Task: estimate the r2SCAN+rVV10 result for I41/amd Sn(101) on Pm-3n Nb3Pt(110).
Answer: work of interfacial separation 3.36 J/m², shortest nearest-neighbor distance across the interface 2.78 Å and work function of Sn minus that of Nb3Pt 0.376 eV

Q: What does r2SCAN+rVV10 give for Fm-3m Au(100) on Fm-3m Rb2Te(110), fit 3?
A: The shortest nearest-neighbor distance across the interface is 2.85 Å and the interface dipole Δ is 2.52 eV.